Compound & Method & Result \\
\hline
trigonal TiTe$_2$(0001) grown on rhombohedral ZnPdF$_6$(0001) & r2SCAN+rVV10 & shortest interatomic distance across the interface 2.84 Å; interface dipole barrier -3.15 eV \\
Pm-3m SrHg(100) on Fd-3m C(100) & r2SCAN+rVV10 & shortest interatomic distance across the interface 2.55 Å \\
Fddd TiSi2(010) on R-3 BiI3(0001) & r2SCAN+rVV10 & shortest interatomic distance across the interface 2.78 Å; interface dipole barrier -0.0501 eV \\
rhombohedral Sb$_2$Te$_3$(0001) grown on cubic Si(111) & r2SCAN+rVV10 & shortest interatomic distance across the interface 2.62 Å \\